Compound  Space group  Case  Functional  Remark  Result
trigonal YAuIn  P31m, no. 157  point defect In_Y^{×}, pure-element reservoirs, 27-atom supercell  LDA  doubtful: it includes the strain energy of another functional's geometry  formation energy 2.09 eV
tetragonal Sc4SiS3  I4/mmm, no. 139  point defect Te_S (site 1 of 2), site fraction 1/12  PBEsol  -  substitution energy 2.25 eV
tetragonal SrVNiAs2  I-4m2, no. 119  point defect Pt_Ni, site fraction 1/5  PET-OMat-S (machine-learned potential)  -  substitution energy -0.24 eV
Ba2CaCu2ZnO6  P4/mmm  (101) surface, 3.7 Å film  PBEsol+DMFT  -  theoretical band gap 2.39 eV
Cs2NbClI5  I4mm  neutral I vacancy (site 2 of 2), 36-atom cell  HSE06  -  density of states within about 0.4 eV of the Fermi level 0.325 states/eV per atom
rhombohedral Mg2CoWO6  R3, no. 146  point defect V_W^{×}, calculated in a cell of 40 atoms  PBEsol  doubtful  theoretical widest gap near the Fermi level 0.409 eV
orthorhombic Pd3Cu2In  Cmmm, no. 65  (010) facet, 18.5 Å thick film  PBEsol  -  surface energy 1.41 J/m2
trigonal MgLaCu2Ga2  P-3m1, no. 164  (11-20) facet, 8.5 Å thick film  MACE-MPA-0 (machine-learned potential)  -  surface energy 0.97 J/m2
trigonal CrTiHfN3  P3m1, no. 156  point defect V_Hf^{×}, calculated in a cell of 24 atoms  LDA  not the ground state; doubtful  net spin moment of the cell 9.165 μB
monoclinic Sn5BiSe6  C2/m, no. 12  point defect Pb_Sn (site 3 of 3), site fraction 1/20  TM  doubtful: the cells may differ in a second way, such as a distortion that only some of them made, so their differences needn't come from the stated change  density of states within about 0.4 eV of the Fermi level 0.322 states/eV per atom
hexagonal KAs4O6Br  P6/mmm, no. 191  point defect Br_i^{×}, calculated in a cell of 36 atoms  PBEsol  -  net spin moment of the cell 1 μB; largest spin moment on one atom 0.373 μB
BaNiF6  R-3m  (11-20) surface, 7.3 Å film  HSE06  -  surface energy 0.21 J/m2
orthorhombic CaV2O5  Pmmn, no. 59  -  PBEsol  -  largest spin moment on one atom 0.691 μB
tetragonal Ti2TaRu4Al  P4/mmm, no. 123  point defect Pd_Ru, site fraction 1/16  r2SCAN  -  density of states within about 0.4 eV of the Fermi level 0.300 states/eV per atom
Fr2MoOCl5  I4mm  (100) surface, 10.9 Å film  HSEsol  -  largest spin moment on one atom 0.478 μB
KMg2Cd2As3  R-3m  -  PBEsol  doubtful: the gap is so narrow that the bands may be crossed or inverted  theoretical smallest direct gap 0.135 eV